ordered Hf0.75Ti0.25Bi (Pmmn, No. 59), two-dimensional (2D) nanosheet, 1L nanosheet; LDA; electron work function 4.57 eV
La8P3NS3 (R-3m, No. 166), substitutional Te impurity at the P site, 1-in-6 replacement; PET-OMAD-S (machine-learned potential); substitution energy E_sub 0.26 eV
strontium tin oxide (SrSnO3) (C2221, No. 20), neutral O vacancy defect (site 2 of 4), 40 atoms per supercell, pure elements as reference; GGA-PBEsol; defect formation energy 3.89 eV
Fe2Ge, slab model of the (10-10) surface, roughly 11 angstroms thick; HSE; electronic density of states near the Fermi level (within about 0.2 eV) 0.303 states/eV per atom; spin polarization P close to the Fermi level -14.91 %; largest atomic spin magnetic moment 3.108 μB
chalcopyrite CuBS2; GGA-PBEsol; heat of formation -0.42 eV/atom
Co3Ga2Al2(0001) surface (R-3m, No. 166), thickness t = 6.4 Å; HISS (remark: doubtful: it includes the strain energy of another functional's geometry); surface energy γ 1.64 J m-2
TaNb5Ru6 (Immm, No. 71); BEEF-vdW; electronic density of states near the Fermi level (within about 0.4 eV) 0.728 states/eV per atom
SnPSe3 (P21/c, No. 14); r2SCAN+rVV10; computed largest energy gap near the Fermi level 1.872 eV; computed E_gap (HOMO-LUMO) 1.872 eV [expt.: band gap = 1.73 eV (single crystal)]
W3Te4, slab model of the (10-11) surface, ca. 14 Å thick, outermost tellurium exchanged for selenium; GGA-PBEsol; mean nearest-neighbour distance 2.668 Å; thickness between the outermost atoms 11.99 Å; nearest-neighbour distance from a substitution site to the rest of the slab 2.536 Å
LaGa3 (C2/m, No. 12); r²SCAN; mean atomic volume 21.5 Å³/atom
Hf5S5Se3Te2 (Cm); optB88-vdW; computed E_gap (HOMO-LUMO) 0.105 eV
LuCuSi(11-20) surface (P63/mmc, No. 194), thickness t = 4.1 Å; PET-MAD-S 1.6 (machine-learned potential); surface energy γ 1.69 J m-2